First-principles data

We ran r2SCAN on a (100) film of HfGeTe (about 10 Å thick) and found that its E_vac − EF is 4.5 eV.
When the Hf₂Zr₃N₄ (101̄0) surface (P3̄m1, #164) (11.1 Å thick) is calculated with r²SCAN+SOC (remark: doubtful: it includes the strain energy of another functional's geometry), the surface energy γ is 2.5 J/m^2.
When Cr_V in CaV₂O₄ (I4₁/amd, #141) (1 in every 8 substituted) is calculated with r2SCAN, the total magnetic moment per cell is 1 μB and the max. atomic spin moment ms is 2.554 μB.
We ran r²SCAN+D3(BJ) on the (010) surface of SrHOI (Pnma) (4.2 Å film) and found that its surface energy γ is 0.4 J/m^2.
When Fe₂CoPd (P4/mmm, #123) is calculated with mBEEF, the mean density of states in a window of roughly ±0.4 eV centred on EF is 0.580 states/eV per atom, the spin polarisation near the Fermi level is -58.10 % and the max. atomic spin moment ms is 3.230 μB.
When V4CrTe4 (I4/m) is calculated with BEEF-vdW (remark: doubtful: the gap is so narrow that the bands may be inverted), the electron band mass is 0.98 m0.
We ran PET-OMAD-S+D3(BJ) (machine-learned potential) on Sn_Te in chalcopyrite CuGaTe₂ (1 in every 16 substituted) and found that its energy of substitution is 1.3 eV.
When Zr₄AlC₂Sb (P6̄m2, #187) is calculated with MVS, the mean density of states in a window of roughly ±0.4 eV centred on EF is 0.385 states/eV per atom.
When GaAl7As4Sb4 (R3m) is calculated with HSE06, the theoretical maximum bandgap in the neighbourhood of the Fermi energy is 1.114 eV and the theoretical HOMO-LUMO gap is 1.114 eV.
When Zn₂SeS (R3m, #160) is calculated with AM05, the theoretical band gap is 1.6 eV.
We ran HSE06 on Zr substituting for Ti (14-fold site) in Ti (P6/mmm) (1 in 36) and found that its mean density of states in a window of roughly ±0.4 eV centred on EF is 0.648 states/eV per atom.
When Cr_Mn in NaMnO₄ (P2₁/c, #14) (1 in every 4 substituted) is calculated with PBEsol, the total magnetic moment per cell is 1 μB and the max. atomic spin moment ms is 0.376 μB.
When InGa₃As₂Sb₂ (C2, #5) is calculated with r²SCAN0, the theoretical maximum bandgap in the neighbourhood of the Fermi energy is 1.690 eV and the theoretical HOMO-LUMO gap is 1.690 eV.
We ran r2SCAN on YNi₃Cu₂ (P6/mmm, #191) and found that its mean density of states in a window of roughly ±0.4 eV centred on EF is 0.745 states/eV per atom.
We ran PBEsol on the (100) surface of HfZrSn (P4/nmm) (10.2 Å film) and found that its E_vac − EF is 4.0 eV.
We ran PET-OMAD-S (machine-learned potential) on LaAsP (P21/c) and found that its ΔEf is -1.0 eV/atom.
When Cu_Li in LiPd₂ (Fd3̄m, #227) (1 in every 8 substituted) is calculated with PBEsol, the mean density of states in a window of roughly ±0.4 eV centred on EF is 0.461 states/eV per atom.
When CoCuAl2 (Cmme) is calculated with HSEsol, the theoretical band gap is 0.0 eV.
When a two-dimensional crystal of VTe₅ (Cmcm, #63) (2-layer stack) is calculated with r²SCAN+D3(BJ), the magnetic moment is 0.2 μB/atom.
When IrPdGe2 (Pmn21) is calculated with PBEsol, the Debye temperature from elastic constants is 346.1 K.
We ran r²SCAN+D3(BJ) on a two-dimensional crystal of orthorhombic Sb₂S₃ (1 monolayer) and found that its hole effective mass (harmonic mean over directions) is 2.412 m0.
We ran r2SCAN on neutral Ru_Al (site 4 of 6) in Ru₃IrCu₂Al₆ (P4mm, #99) (pure-element reservoirs, 48-atom supercell) and found that its E_form is 2.3 eV.
When Pt_Rh in half-Heusler ScRhTe (1 in every 8 substituted) is calculated with PBEsol, the energy of substitution is 0.7 eV.
When neutral Zn_Mo in ZnMoN₂ (P6₃mc, #186) (supercell of 32 atoms) is calculated with PBEsol, the mean density of states in a window of roughly ±0.4 eV centred on EF is 0.220 states/eV per atom.